1. GaN, substitutional boron impurity at the gallium site next to a vacant gallium site, C1 geometry, q = -3: PBEsol at r2SCAN's lattice (remark: the defect has a further local mode, which wasn't calculated; further local modes may be missing) bond length B-N (the shortest at the defect) 1.520 Å